{"compound": "In1 N4 Sc2 Y1", "space_group": "Pmm2, #25", "method": "DFT (PBEsol)", "formation energy per atom [eV per atom]": -1.43}
{"compound": "In1 Na1 O1", "space_group": "P4/mmm, #123", "method": "WC", "density of states within about 0.4 eV of the Fermi energy [states/eV per atom]": 0.226}
{"compound": "Co1 Ni2 Ru1 Si8", "space_group": "Cmmm, #65", "system": "+2.25% biaxial strain in (001), no Poisson relaxation", "method": "GFN1-xTB (tight binding)", "strain energy per atom [meV/atom]": 11.88, "direction-averaged in-plane stress σ_ip (positive for tension) [GPa]": 5.135}
{"compound": "Fe2CoPd", "space_group": "P2/m", "method": "DFT (PBEsol)", "net spin moment [μB/atom]": 1.88}
{"compound": "In2Ga3AlAs6", "space_group": "P1", "method": "PBE0@PBE", "calculated direct band gap [eV]": 1.528}
{"compound": "CdZnSe2", "space_group": "P-4m2", "method": "DFT (PBE)", "volume per atom [Å3/atom]": 26.6}
{"compound": "zincblende AlAs", "space_group": "F-43m, #216", "system": "(110) plane strained biaxially by -0.8%", "method": "RPBE", "harmonic average of the effective mass of holes over crystal directions [m₀]": 0.226, "strain energy per atom [meV/atom]": 1.415, "direction-averaged in-plane stress σ_ip (positive for tension) [GPa]": -1.156}
{"compound": "Ag1 As1 Ba1", "space_group": "P6_3/mmc, #194", "system": "+3% biaxial strain in (10-10), no Poisson relaxation", "method": "DFT (r2SCAN)", "strain energy per atom [meV/atom]": 16.26, "direction-averaged in-plane stress σ_ip (positive for tension) [GPa]": 3.029}
{"compound": "Al2 K1 Zn2", "space_group": "I4/mmm, #139", "method": "PET-OMat-S (machine-learned potential)", "remark": "doubtful: it relaxed to a cell whose proportions differ from the given one's by over 8%", "bulk elastic modulus [GPa]": 35}
{"compound": "B-Ta2O5", "system": "at a pressure of 6 GPa", "method": "DFT (PBEsol)", "electron band mass [m₀]": 1.39}
{"compound": "Pb1 Sb1 Zn2", "space_group": "Pm, #6", "method": "revPBE", "volume per atom [Å3/atom]": 24.0}
{"compound": "Cd1 Mg1 S1 Se1", "space_group": "P3m1, #156", "method": "DFT (r2SCAN)", "calculated bandgap energy [eV]": 1.69}
{"compound": "CuSn4", "space_group": "Ccce", "method": "WC", "density of states within about 0.2 eV of the Fermi energy [states/eV per atom]": 0.431}
{"compound": "NbSiC2", "space_group": "P3m1", "system": "P3m1 order with 12% unlike pairs", "method": "DFT-LDA", "remark": "doubtful: it includes the strain energy of another functional's geometry", "energy relative to the P63mc ordering [meV/atom]": -151.7}
{"compound": "Co1 Cu1 Ta1", "space_group": "Imma, #74", "method": "EAM (force field)", "bulk elastic modulus [GPa]": 175}
{"compound": "Cd1 S2 Zn1", "space_group": "P3m1, #156", "system": "(11-20) plane strained biaxially by -2%", "method": "Stillinger-Weber (force field)", "minimum optical phonon frequency ω_min at the Γ point (imaginary modes negative) [cm^-1]": 108.7}
{"compound": "MoSSe", "system": "sheet, +2% biaxial strain in its plane", "method": "DFT-LDA", "CBM depth below vacuum [eV]": 4.28}
{"compound": "Ag6 Al1 Bi1", "space_group": "Pmm2, #25", "method": "DFT (PBE)", "volume per atom [Å3/atom]": 19.3}
{"compound": "C1 Mo1 N1 Nb1", "space_group": "Pmn2_1, #31", "method": "SevenNet-l3i5 (machine-learned potential)", "total energy minus that of the P3m1 configuration in which 25% of pairs are unlike [meV/atom]": -2.710}
{"compound": "Cd1 Mg1 Se4 Zn2", "space_group": "P-42m, #111", "system": "(110) plane strained biaxially by +0.8%", "method": "DFT (PBE)", "minimum optical phonon frequency ω_min at the Γ point (imaginary modes negative) [cm^-1]": 56.20}
{"compound": "VMo3C2", "space_group": "Pc", "system": "+2% biaxial strain in the (001) plane", "method": "DFT-LDA", "density of states within about 0.4 eV of the Fermi energy [states/eV per atom]": 0.592}
{"compound": "B6 La1", "space_group": "Pm-3m, #221", "system": "fixed SrB6 cell", "method": "SevenNet-l3i5 (machine-learned potential)", "remark": "without LO-TO splitting", "highest optical phonon frequency at Γ [cm^-1]": 1194, "measured": "unstrained B6 La1 (Pm-3m): highest zone-centre phonon = 1256 cm⁻¹ (single crystal, A1g mode, highest of the Raman-active modes, Raman scattering)"}
{"compound": "Pd1 Pt1 Si2", "space_group": "Pmn2_1, #31", "method": "DFT (PBE)", "volume per atom [Å3/atom]": 15.2}
{"compound": "Ba1 O9 Sr2 Ti3", "space_group": "P-3m1, #164", "system": "+2% biaxial strain in (11-20), no Poisson relaxation", "method": "DFT (PBEsol)", "average nearest-neighbor distance ⟨d_NN⟩ [Å]": 2.140, "min. Sr–1NN distance [Å]": 2.769, "maximum first-shell bond length around strontium [Å]": 2.843}